Relaxed structures from a DFT study of an SnS-type monolayer of SnGeSe2 (Ge and Se above, Sn and Se below)

They can include metastable forms, forms that only their symmetry keeps from distorting, and reference structures, such as a clean host or a free molecule. Many lattices were held, and may come from another functional.

A free-standing sheet (1 Ge, 2 Se and 1 Sn atoms), relaxed in r2SCAN+rVV10 with the lattice free:
4
Lattice="4.5985 0 0 0 3.9565 0 0 0 17" pbc="T T F"
Sn 2.719 1.978 7.111
Se 0.019 0 7.417
Se 2.2 1.978 9.764
Ge 0.498 0 9.89

A free-standing sheet (1 Ge, 2 Se and 1 Sn atoms), relaxed in r2SCAN+rVV10:
4
Lattice="4.5985 0 0 0 3.9565 0 0 0 17" pbc="T T F"
Sn 2.508 1.978 7.221
Se 0.209 0 7.323
Ge 0.209 0 9.778
Se 2.508 1.978 9.859

A free-standing sheet (1 Ge, 2 Se and 1 Sn atoms), relaxed in r2SCAN+rVV10:
4
Lattice="4.5985 0 0 0 3.9565 0 0 0 17" pbc="T T F"
Sn 2.718 1.978 7.092
Se 0.019 0 7.394
Se 2.2 1.979 9.745
Ge 0.497 0 9.866

A free-standing sheet (1 Ge, 2 Se and 1 Sn atoms), relaxed in r2SCAN+rVV10:
4
Lattice="4.5985 0 0 0 3.9565 0 0 0 17" pbc="T T F"
Sn 2.197 1.978 7.101
Se 0.197 0 7.4
Se 2.392 1.978 9.788
Ge 0.649 0 9.891

A free-standing sheet (1 Ge, 2 Se and 1 Sn atoms), relaxed in r2SCAN+rVV10:
4
Lattice="4.5985 0 0 0 3.9565 0 0 0 17" pbc="T T F"
Se 1.209 0 6.854
Sn 2.8 1.978 7.871
Ge 0.065 0 9.113
Se 1.36 1.978 10.162

A free-standing sheet (1 Ge, 2 Se and 1 Sn atoms), relaxed in r2SCAN+rVV10 with the lattice free:
4
Lattice="4.1597 0 0 0 4.1597 0 0 0 17" pbc="T T F"
Sn 2.269 2.08 7.181
Se 0.189 0 7.334
Ge 0.189 0 9.811
Se 2.269 2.08 9.854

A free-standing sheet (1 Ge, 2 Se and 1 Sn atoms), relaxed in r2SCAN+rVV10 with the lattice free:
4
Lattice="4.2016 0.0326 0 0.0326 4.2016 0 0 0 17" pbc="T T F"
Sn 2.367 2.178 7.152
Se 0.149 4.129 7.363
Ge 0.346 0.157 9.843
Se 2.168 1.979 9.823

A free-standing sheet (1 Ge, 2 Se and 1 Sn atoms), relaxed in r2SCAN+rVV10:
4
Lattice="4.5985 0 0 0 3.9565 0 0 0 17" pbc="T T F"
Sn 2.508 2.037 7.204
Se 0.209 3.882 7.342
Ge 0.209 0.206 9.796
Se 2.508 1.789 9.839

A free-standing sheet (1 Ge, 2 Se and 1 Sn atoms), relaxed in r2SCAN+rVV10 while held at one point of the path of reversal:
4
Lattice="4.5985 0 0 0 3.9565 0 0 0 17" pbc="T T F"
Sn 2.081 1.979 7.053
Se 0.211 0.001 7.433
Se 2.497 1.98 9.736
Ge 0.646 3.954 9.905

A free-standing sheet (1 Ge, 2 Se and 1 Sn atoms), relaxed in r2SCAN+rVV10:
4
Lattice="4.5985 0 0 0 3.9565 0 0 0 17" pbc="T T F"
Sn 2.296 1.978 7.112
Se 0.397 0 7.416
Se 2.819 1.978 9.764
Ge 4.522 0 9.888

A free-standing sheet (1 Ge, 2 Se and 1 Sn atoms), relaxed in r2SCAN with the lattice free:
4
Lattice="4.748 0 0 0 3.9313 0 0 0 17" pbc="T T F"
Sn 2.849 1.966 7.068
Se 4.741 0 7.38
Se 2.235 1.966 9.706
Ge 0.535 0 9.846

A free-standing sheet (1 Ge, 2 Se and 1 Sn atoms), relaxed in r2SCAN:
4
Lattice="4.748 0 0 0 3.9313 0 0 0 17" pbc="T T F"
Sn 2.59 1.966 7.241
Se 0.216 0 7.314
Ge 0.216 0 9.757
Se 2.59 1.966 9.862

A free-standing sheet (1 Ge, 2 Se and 1 Sn atoms), relaxed in r2SCAN:
4
Lattice="4.748 0 0 0 3.9313 0 0 0 17" pbc="T T F"
Sn 2.849 1.966 7.09
Se 4.741 0 7.403
Se 2.235 1.966 9.729
Ge 0.534 3.931 9.868

A free-standing sheet (1 Ge, 2 Se and 1 Sn atoms), relaxed in r2SCAN:
4
Lattice="4.748 0 0 0 3.9313 0 0 0 17" pbc="T T F"
Sn 2.162 1.966 7.073
Se 0.224 0 7.424
Se 2.478 1.966 9.762
Ge 0.746 0 9.915

A free-standing sheet (1 Ge, 2 Se and 1 Sn atoms), relaxed in r2SCAN:
4
Lattice="4.748 0 0 0 3.9313 0 0 0 17" pbc="T T F"
Se 1.266 0 6.862
Sn 2.87 1.966 7.89
Ge 0.086 0 9.093
Se 1.39 1.966 10.154

A free-standing sheet (1 Ge, 2 Se and 1 Sn atoms), relaxed in r2SCAN with the lattice free:
4
Lattice="4.1782 0 0 0 4.1782 0 0 0 17" pbc="T T F"
Sn 2.279 2.089 7.183
Se 0.19 0 7.329
Ge 0.19 0 9.807
Se 2.279 2.089 9.854

A free-standing sheet (1 Ge, 2 Se and 1 Sn atoms), relaxed in r2SCAN with the lattice free:
4
Lattice="4.2277 0.0378 0 0.0378 4.2277 0 0 0 17" pbc="T T F"
Sn 2.395 2.205 7.153
Se 0.15 4.149 7.36
Ge 0.354 0.163 9.839
Se 2.173 1.983 9.821

A free-standing sheet (1 Ge, 2 Se and 1 Sn atoms), relaxed in r2SCAN:
4
Lattice="4.748 0 0 0 3.9313 0 0 0 17" pbc="T T F"
Sn 2.59 2.045 7.219
Se 0.216 3.847 7.341
Ge 0.216 0.227 9.779
Se 2.59 1.743 9.835

A free-standing sheet (1 Ge, 2 Se and 1 Sn atoms), relaxed in r2SCAN while held at one point of the path of reversal:
4
Lattice="4.748 0 0 0 3.9313 0 0 0 17" pbc="T T F"
Sn 2.058 1.966 7.026
Se 0.22 0 7.466
Se 2.577 1.966 9.706
Ge 0.757 0 9.933

A free-standing sheet (1 Ge, 2 Se and 1 Sn atoms), relaxed in r2SCAN:
4
Lattice="4.748 0 0 0 3.9313 0 0 0 17" pbc="T T F"
Sn 2.331 1.966 7.108
Se 0.439 0 7.426
Se 2.944 1.966 9.747
Ge 4.645 0 9.892

A free-standing sheet (1 Ge, 2 Se and 1 Sn atoms), relaxed in PBEsol with the lattice free:
4
Lattice="4.2473 0 0 0 4.0727 0 0 0 17" pbc="T T F"
Se 0.111 0 7.24
Sn 2.377 2.036 7.171
Ge 0.392 0 9.741
Se 2.14 2.036 9.847

A free-standing sheet (1 Ge, 2 Se and 1 Sn atoms), relaxed in PBEsol:
4
Lattice="4.2473 0 0 0 4.0727 0 0 0 17" pbc="T T F"
Se 0.193 0 7.213
Sn 2.317 2.036 7.19
Ge 0.193 0 9.705
Se 2.317 2.036 9.856

A free-standing sheet (1 Ge, 2 Se and 1 Sn atoms), relaxed in PBEsol:
4
Lattice="4.2473 0 0 0 4.0727 0 0 0 17" pbc="T T F"
Se 0.111 0 7.23
Sn 2.377 2.036 7.163
Ge 0.391 0 9.732
Se 2.14 2.036 9.839

A free-standing sheet (1 Ge, 2 Se and 1 Sn atoms), relaxed in PBEsol:
4
Lattice="4.2473 0 0 0 4.0727 0 0 0 17" pbc="T T F"
Se 1.068 0 6.835
Sn 2.627 2.036 7.801
Ge 0.025 0 9.185
Se 1.299 2.036 10.178

A free-standing sheet (1 Ge, 2 Se and 1 Sn atoms), relaxed in PBEsol with the lattice free:
4
Lattice="4.1244 0 0 0 4.1244 0 0 0 17" pbc="T T F"
Se 0.187 0 7.211
Sn 2.25 2.062 7.185
Ge 0.187 0 9.709
Se 2.25 2.062 9.859

A free-standing sheet (1 Ge, 2 Se and 1 Sn atoms), relaxed in PBEsol with the lattice free:
4
Lattice="4.1486 0.0198 0 0.0198 4.1486 0 0 0 17" pbc="T T F"
Sn 2.299 2.111 7.17
Se 0.161 4.102 7.223
Ge 0.313 0.126 9.724
Se 2.169 1.981 9.847

A free-standing sheet (1 Ge, 2 Se and 1 Sn atoms), relaxed in PBEsol:
4
Lattice="4.2473 0 0 0 4.0727 0 0 0 17" pbc="T T F"
Sn 2.317 2.064 7.175
Se 0.193 4.015 7.223
Ge 0.193 0.167 9.719
Se 2.317 1.9 9.846

A free-standing sheet (1 Ge, 2 Se and 1 Sn atoms), relaxed in PBEsol while held at one point of the path of reversal:
4
Lattice="4.2473 0 0 0 4.0727 0 0 0 17" pbc="T T F"
Se 0.154 0 7.219
Sn 2.332 2.036 7.179
Ge 0.317 0 9.716
Se 2.216 2.036 9.85

A free-standing sheet (1 Ge, 2 Se and 1 Sn atoms), relaxed in PBEsol while held at one point of the path of reversal:
4
Lattice="4.2473 0 0 0 4.0727 0 0 0 17" pbc="T T F"
Se 0.151 0.03 7.219
Sn 2.338 2.023 7.175
Ge 0.314 3.986 9.717
Se 2.216 2.106 9.847

A free-standing sheet (1 Ge, 2 Se and 1 Sn atoms), relaxed in PBEsol:
4
Lattice="4.2473 0 0 0 4.0727 0 0 0 17" pbc="T T F"
Se 0.275 0 7.231
Sn 2.257 2.036 7.162
Ge 4.242 0 9.732
Se 2.493 2.036 9.838

A free-standing sheet (1 Ge, 2 Se and 1 Sn atoms), relaxed in LDA with the lattice free:
4
Lattice="4.1969 0 0 0 4.0397 0 0 0 17" pbc="T T F"
Sn 2.345 2.02 7.171
Se 0.111 0 7.253
Ge 0.38 0 9.741
Se 2.124 2.02 9.835

A free-standing sheet (1 Ge, 2 Se and 1 Sn atoms), relaxed in LDA:
4
Lattice="4.1969 0 0 0 4.0397 0 0 0 17" pbc="T T F"
Se 0.191 0 7.233
Sn 2.289 2.02 7.193
Ge 0.191 0 9.714
Se 2.289 2.02 9.848

A free-standing sheet (1 Ge, 2 Se and 1 Sn atoms), relaxed in LDA:
4
Lattice="4.1969 0 0 0 4.0397 0 0 0 17" pbc="T T F"
Sn 2.345 2.02 7.168
Se 0.111 0 7.25
Ge 0.38 0 9.738
Se 2.124 2.02 9.832

A free-standing sheet (1 Ge, 2 Se and 1 Sn atoms), relaxed in LDA:
4
Lattice="4.1969 0 0 0 4.0397 0 0 0 17" pbc="T T F"
Se 1.044 0 6.851
Sn 2.607 2.02 7.788
Ge 0.012 0 9.198
Se 1.297 2.02 10.162

A free-standing sheet (1 Ge, 2 Se and 1 Sn atoms), relaxed in LDA with the lattice free:
4
Lattice="4.0878 0 0 0 4.0878 0 0 0 17" pbc="T T F"
Se 0.186 0 7.232
Sn 2.23 2.044 7.188
Ge 0.186 0 9.718
Se 2.23 2.044 9.851

A free-standing sheet (1 Ge, 2 Se and 1 Sn atoms), relaxed in LDA with the lattice free:
4
Lattice="4.1087 0.0175 0 0.0175 4.1087 0 0 0 17" pbc="T T F"
Sn 2.275 2.089 7.174
Se 0.157 4.063 7.243
Ge 0.306 0.12 9.731
Se 2.153 1.967 9.84

A free-standing sheet (1 Ge, 2 Se and 1 Sn atoms), relaxed in LDA:
4
Lattice="4.1969 0 0 0 4.0397 0 0 0 17" pbc="T T F"
Sn 2.289 2.047 7.179
Se 0.191 3.981 7.243
Ge 0.191 0.159 9.727
Se 2.289 1.892 9.84

A free-standing sheet (1 Ge, 2 Se and 1 Sn atoms), relaxed in LDA while held at one point of the path of reversal:
4
Lattice="4.1969 0 0 0 4.0397 0 0 0 17" pbc="T T F"
Se 0.149 0 7.24
Sn 2.31 2.02 7.182
Ge 0.312 0 9.724
Se 2.189 2.02 9.843

A free-standing sheet (1 Ge, 2 Se and 1 Sn atoms), relaxed in LDA while held at one point of the path of reversal:
4
Lattice="4.1969 0 0 0 4.0397 0 0 0 17" pbc="T T F"
Se 0.148 0.028 7.241
Sn 2.314 2.007 7.181
Ge 0.309 3.966 9.726
Se 2.189 2.079 9.842

A free-standing sheet (1 Ge, 2 Se and 1 Sn atoms), relaxed in LDA:
4
Lattice="4.1969 0 0 0 4.0397 0 0 0 17" pbc="T T F"
Sn 2.234 2.02 7.168
Se 0.271 0 7.25
Ge 0.001 0 9.739
Se 2.454 2.02 9.832
